DFT results

Within r²SCAN+rVV10, the (10-13) facet of LaY3Se4 (P6_3/mmc) is found to have a surface energy per unit area of 0.98 J/m^2.
The (01-15) facet of CuAl2Cr3S8 (R3m) was studied in r2SCAN meta-GGA, where its surface energy per unit area equals 0.73 J/m^2.
The (331) facet of V2MoRu (Fm-3m) was studied in r²SCAN+rVV10, where its surface energy per unit area equals 3.62 J/m^2.
The (210) surface of luzonite-type In3GaAs4 (P-43m) was studied in r²SCAN+rVV10, where its surface energy per unit area equals 0.87 J/m^2.
The (31-2) facet of Mg9Zn2GaSe12 (Cm) was studied in r2SCAN meta-GGA, where its surface energy per unit area equals 0.48 J/m^2.
The (10-2) facet of YSbSi2As8Te6 (P-1) was studied in r2SCAN meta-GGA, where its surface energy per unit area equals 0.37 J/m^2.
The (11-20) facet of Ba2GaTaO6 (P-3m1) was studied in r2SCAN meta-GGA, where its surface energy per unit area equals 1.06 J/m^2.
The (100) facet of H-type lanthanum disilicate was studied in r2SCAN meta-GGA, where its surface energy per unit area equals 0.76 J/m^2.
Within r²SCAN+rVV10, the (110) facet of Cs2CdTe2 (Ibam) is found to have a surface energy per unit area of 0.22 J/m^2.
Within r2SCAN meta-GGA, the (10-10) surface of Ca2Ir5Ga2 (R-3m) is found to have a surface energy per unit area of 1.83 J/m^2.
Within r²SCAN+rVV10, the (10-3) facet of BeZr4Ta2Br12 (P-1) is found to have a surface energy per unit area of 0.26 J/m^2.
Within r2SCAN meta-GGA, the (10-1) facet of LiCuSi2B12 (Pc) (remark: may be polar) is found to have a surface energy per unit area of 2.44 J/m^2.
The (110) facet of BeGeAs2 (Pca2_1) was studied in r2SCAN meta-GGA, where its surface energy per unit area equals 0.87 J/m^2.
Within r2SCAN meta-GGA, the (201) surface of Al2Te3 (Cc) is found to have a surface energy per unit area of 0.32 J/m^2.
The (001) surface of BaPtGaO (P4/nmm) was studied in r2SCAN meta-GGA, where its surface energy per unit area equals 0.53 J/m^2.
Within r2SCAN meta-GGA, the (118) facet of V3WRe4OsAl (I4/mmm) is found to have a surface energy per unit area of 3.42 J/m^2.
Within r2SCAN meta-GGA, the (10-14) facet of ordered TlMg12Te6.5Se6.5 (R3) is found to have a surface energy per unit area of 0.45 J/m^2.
Within r2SCAN meta-GGA, the (0001) facet of RhPt5 (P-3m1) (different surface termination) is found to have a surface energy per unit area of 1.57 J/m^2.
Within r2SCAN meta-GGA, the (221) facet of Fe3Co8Si5 (Pm-3m) is found to have a surface energy per unit area of 2.43 J/m^2.
Within r²SCAN+rVV10, the (10-13) facet of ordered Ge0.25Si0.75C (P6_3mc) (remark: may be polar) is found to have a surface energy per unit area of 3.50 J/m^2.
The (120) surface of FeCo2B (Pnma) was studied in r2SCAN meta-GGA, where its surface energy per unit area equals 2.82 J/m^2.
The (001) facet of AgIn3As2S2 (P-4m2) was studied in r²SCAN+rVV10, where its surface energy per unit area equals 0.37 J/m^2.
The (011) facet of NdCu2O4 (C2/c) was studied in r2SCAN meta-GGA (remark: may be polar), where its surface energy per unit area equals 1.51 J/m^2.
The (102) surface of Li3Ag2AuGa4Al2O12 (C2/m) was studied in r2SCAN meta-GGA, where its surface energy per unit area equals 1.29 J/m^2.